First-principles data

## amorphous Si3N4 with 4.3 NH2 and 4.3 NH per nm², reaction C5H9O2* + H2 → tBuCOOH + H* at a full inhibitor layer of pivalic acid (bound by tBuCOOH + NH2* → C5H9O2* + NH3; 3.4 per nm²), 1.16 nm² cell, gas at 10 Pa
transition-state theory on r²SCAN+rVV10 results
remark: this method missed its lab check on layers' densities and losses; its edge-sharing tetrahedra may be unusually reactive; one patch of a glass that a learned potential made; the slab has a lower form
Arrhenius activation energy for desorption of the gaseous product at 250 °C: 0.89 eV
log10(A_des / s⁻¹) for the gaseous product at 250 °C: 17.2
log10 of the rate coefficient for desorption of the gaseous product in s⁻¹ at 250 °C: 8.7

## bare Cu(111), reaction C5H4N* + H2O → pyridine + OH* at a full inhibitor layer of pyridine (bound by pyridine → C5H4N* + ½ H2; 4.7 per nm²), 1.48 nm² cell, gas at 10 Pa
transition-state theory on r²SCAN+rVV10 results
remark: this method missed its lab check on layers' densities and losses
Arrhenius activation energy for desorption of the gaseous product at 250 °C: 0.58 eV
log10(A_des / s⁻¹) for the gaseous product at 250 °C: 17.3
log10 of the rate coefficient for desorption of the gaseous product in s⁻¹ at 250 °C: 11.7

## clean ruthenium (0001) surface, reaction [C4H9N]H* + Hf(NMe2)4 → [C4H9N]Hf(NMe2)3* + HNMe2 (Hf(NMe2)4 = tetrakis(dimethylamido)hafnium) at a full inhibitor layer of butylamine (bound by BuNH2 → C4H10N* + ½ H2; 2.5 per nm²), 1.57 nm² supercell, gas pressure 10 Pa
transition-state theory on r²SCAN+rVV10 results
remark: not checked against measurements; the separated products may be too high; with estimated vibrations
Arrhenius activation energy for desorption of the gaseous product at 250 °C: 0.56 eV
log10(A_des / s⁻¹) for the gaseous product at 250 °C: 18.1
log10 of the rate coefficient for desorption of the gaseous product in s⁻¹ at 250 °C: 12.7

## Si(100)-(2×1) surface with one OH and one H per dimer and all OH groups aligned on one side of the row, reaction O-H* + SiMe3(NMe2) → O-SiMe3* + HNMe2 (SiMe3(NMe2) = (dimethylamino)trimethylsilane), 1.18 nm² supercell, gas pressure 10 Pa
transition-state theory on r²SCAN+rVV10 results
remark: not checked against measurements
Arrhenius activation energy for desorption of the gaseous product at 250 °C: 0.22 eV
log10(A_des / s⁻¹) for the gaseous product at 250 °C: 15.0
log10 of the rate coefficient for desorption of the gaseous product in s⁻¹ at 250 °C: 13.0

## non-crystalline Ta2O5 with 4.7 surface OH groups per square nanometer, reaction O-H* + HfCl4 → O-HfCl3* + HCl, 1.27 nm² supercell, gas pressure 10 Pa
transition-state theory on optB88-vdW//r²SCAN+rVV10 results
remark: not checked against measurements; one patch of a glass that a learned potential made; other bonds change too; the slab has a lower form; with estimated vibrations
Arrhenius activation energy for desorption of the gaseous product at 250 °C: 0.32 eV
log10 of the rate coefficient for desorption of the gaseous product in s⁻¹ at 250 °C: 12.4

## non-crystalline SiO2 with 4.1 surface OH groups per square nanometer, reaction O-H* + Ru(EtCp)2 → O-Ru(EtCp)* + EtCpH (Ru(EtCp)2 = bis(ethylcyclopentadienyl)ruthenium) at a full inhibitor layer of CF3COOH (bound by CF3COOH + OH* → C2O2F3* + H2O; 3.4 per nm²), less one molecule per cell,, 1.45 nm² supercell, gas pressure 10 Pa
transition-state theory on ωB97M-V//r²SCAN+rVV10 results
remark: not checked against measurements; one patch of a glass that a learned potential made; the separated products may be too high; the slab has a lower form; with estimated vibrations
Arrhenius activation energy for desorption of the gaseous product at 250 °C: 0.83 eV
log10 of the rate coefficient for desorption of the gaseous product in s⁻¹ at 250 °C: 9.7

## non-crystalline HfO2 with 6.7 surface OH groups per square nanometer, reaction Ru(tmm)(CO)3 → Ru(tmm)(CO)2* + CO (Ru(tmm)(CO)3 = tricarbonyl(trimethylenemethane)ruthenium) at a full inhibitor layer of (dimethylamino)trimethylsilane (bound by SiMe3(NMe2) + H* → SiC3H9* + C2H7N; 2.5 per nm²), less one molecule per cell,, 1.19 nm² supercell, gas pressure 10 Pa
transition-state theory on r²SCAN+rVV10 results
remark: not checked against measurements; one patch of a glass that a learned potential made; with estimated vibrations
Arrhenius activation energy for desorption of the gaseous product at 250 °C: 0.22 eV
log10(A_des / s⁻¹) for the gaseous product at 250 °C: 13.9
log10 of the rate coefficient for desorption of the gaseous product in s⁻¹ at 250 °C: 11.7

## hydroxylated monoclinic ZrO2(-111), with 4.5 bridging OH per nm², carrying the product of O-H* + Ru(tmm)(CO)3 → O-Ru(CO)3(tmm·H)*, reaction Ru(CO)3(tmm·H)* + H2 → Ru(CO)2(tmm·H)(H2)* + CO, 1.33 nm² supercell, gas pressure 10 Pa
transition-state theory on ωB97M-V//r²SCAN+rVV10 results
remark: not checked against measurements
Arrhenius activation energy for desorption of the gaseous product at 250 °C: 0.33 eV
log10 of the rate coefficient for desorption of the gaseous product in s⁻¹ at 250 °C: 12.1

## non-crystalline Al2O3 with 7.2 surface OH groups per square nanometer, reaction Mo(cht)(CO)3 → Mo(cht)(CO)2* + CO (Mo(cht)(CO)3 = tricarbonyl(cycloheptatriene)molybdenum), 1.11 nm² supercell, gas pressure 10 Pa
transition-state theory on ωB97M-V//r²SCAN+rVV10 results
remark: not checked against measurements; one patch of a glass that a learned potential made; the slab has a lower form
Arrhenius activation energy for desorption of the gaseous product at 250 °C: 0.19 eV
log10 of the rate coefficient for desorption of the gaseous product in s⁻¹ at 250 °C: 12.6

## clean molybdenum (110) surface, reaction C6H6N* + H2 → aniline + H* at a full inhibitor layer of aniline (bound by aniline → C6H6N* + ½ H2; 2.6 per nm²), 1.54 nm² supercell, gas pressure 10 Pa
transition-state theory on optB88-vdW//r²SCAN+rVV10 results
remark: r2SCAN+rVV10 missed its lab check on layers' densities and losses
Arrhenius activation energy for desorption of the gaseous product at 250 °C: 2.06 eV
log10 of the rate coefficient for desorption of the gaseous product in s⁻¹ at 250 °C: -0.2